Calculated properties

compound & space group & case & theory & electron affinity [eV] \\
\hline
YIrO$_{4}$ (0 0 1) & #14 & 3.6 Å thick layer & hybrid DFT (HSE06) & 4.05 \\
PbVAsO$_{6}$ (11$\bar{2}$0) & #149 & 5.0 Å thick layer & HISS+SOC & 4.64 \\